Crystal  Case  Functional  Remark  Result
amorphous indium zinc oxide with an atomic In:Zn ratio of 1:3  O atom (bonded to 4 Zn; 3.80 Å from the defect) at interstitial H (charge -1; as a hydroxyl; nearest metals In at 2.6 Å, Zn at 2.7 Å, In at 2.7 Å, Zn at 2.9 Å and Zn at 2.9 Å)  DFT (r2SCAN)  such values missed their lab check; a learned potential made the glass; it may ionize in a larger cell; metals trap two of the electrons, and in HSE06 such forms are almost never as stable as charge +1; includes a lasting rearrangement of the glass  quadrupole coupling C_Q of ¹⁷O 2.29 MHz; field-gradient asymmetry η 0.58
amorphous In-Ga-Zn oxide (In:Ga:Zn = 3:1:1)  O atom (bonded to 2 In and 1 Ga; 3.95 Å from the defect) at an O vacancy with one H 2.2 Å away (charge -1; as H on metal; the missing O was bonded to 4 In; the metals nearest to the vacant site are In at 1.8 Å, In at 2.0 Å, In at 2.4 Å, In at 2.6 Å and In at 3.7 Å)  DFT (r2SCAN)  such values missed their lab check; a learned potential made the glass; it may ionize in a larger cell; metals trap two of the electrons, and in HSE06 such forms are almost never as stable as charge +1  quadrupole coupling C_Q of ¹⁷O 5.00 MHz; field-gradient asymmetry η 0.52
amorphous indium zinc oxide with an atomic In:Zn ratio of 1:5  O atom (bonded to 4 Zn; 2.99 Å from the defect) at interstitial H (charge -1; as H on metal; nearest metals Zn at 1.7 Å, In at 1.9 Å, Zn at 2.7 Å, Zn at 2.8 Å and Zn at 3.0 Å)  DFT (r2SCAN)  such values missed their lab check; a learned potential made the glass; usually not the lowest form at this charge; includes a lasting rearrangement of the glass  quadrupole coupling C_Q of ¹⁷O 2.64 MHz; field-gradient asymmetry η 0.39
amorphous indium zinc oxide with an atomic In:Zn ratio of 1:2  O atom (bonded to 2 In and 2 Zn; 2.72 Å from the defect) at two interstitial H from a split H2 (charge 0; as one H on metal and a hydroxyl; the metals nearest to either H are Zn at 1.6 Å, Zn at 2.4 Å, Zn at 2.4 Å, Zn at 2.5 Å and In at 2.6 Å)  DFT (r2SCAN)  such values missed their lab check; a learned potential made the glass  quadrupole coupling C_Q of ¹⁷O 2.68 MHz; field-gradient asymmetry η 0.49
amorphous indium gallium oxide with an atomic In:Ga ratio of 1:2  O atom (bonded to 3 Ga at 1.87 to 1.97 Å), pristine structure from quench run 8  HSE06 on r2SCAN geometries  such values missed their lab check; a learned potential made the glass  quadrupole coupling C_Q of ¹⁷O 6.72 MHz
amorphous indium gallium oxide with an atomic In:Ga ratio of 1:5  O atom (bonded to 1 In and 2 Ga at 1.87 to 2.16 Å) (the higher in coupling of 2 such), pristine structure from quench run 7  DFT (r2SCAN)  such values missed their lab check; a learned potential made the glass  quadrupole coupling C_Q of ¹⁷O 4.92 MHz; field-gradient asymmetry η 0.77
amorphous In-Ga-Zn-O (In:Ga:Zn = 1:3:6)  O atom (bonded to 2 In and 2 Zn at 1.97 to 2.37 Å), pristine structure from quench run 6  DFT (r2SCAN)  such values missed their lab check; a learned potential made the glass  quadrupole coupling C_Q of ¹⁷O -1.68 MHz; field-gradient asymmetry η 0.56
amorphous InGaZnO4  O atom (bonded to 1 In and 2 Ga; 3.57 Å from the defect) at an O vacancy holding one H (charge -1; as H on metal; the missing O was bonded to 2 In and 2 Zn; nearest metals Zn at 1.8 Å, Zn at 2.0 Å, In at 2.1 Å, In at 2.6 Å and Zn at 3.8 Å)  DFT (r2SCAN)  such values missed their lab check; a learned potential made the glass; it may ionize in a larger cell; metals trap two of the electrons, and in HSE06 such forms are almost never as stable as charge +1  quadrupole coupling C_Q of ¹⁷O 4.90 MHz; field-gradient asymmetry η 0.33